Cu (copper) (Fm-3m), decohesion at a (100) layer of interstitial helium atoms, He areal density 3.92 nm⁻², i.e. 1 per 4 in-plane primitive cells, uncharged cell, interlayer spacing 1.79 Å at the cut by r2SCAN (remark: not checked against measurements) -> segregation energy per He atom from the bulk to the relaxed fracture surface (negative for an embrittler) -4.23 eV, relative change in relaxed W_sep vs. the pure crystal -76.3 %, Griffith work of fracture after relaxation (both fracture surfaces together) 0.825 J/m²